DFT results

Formula, Symmetry, System, Method, Result
Ge3Si3N8, Pm, +2.4% biaxial strain in the (100) plane, HSE06@PBE, calculated direct band gap 4.241 eV
YOCl, -, "sheet, on the lattice of BiOCl", r2SCAN meta-GGA, CBM depth below vacuum 2.07 eV